When La2Zn6SnGe2 in Amm2 is calculated with LAK (remark: doubtful: it includes the strain energy of another functional's geometry), the mixing energy relative to La2Zn6Ge3 and La2Zn6Sn3 in the P-62m structure is 10.70 meV atom⁻¹.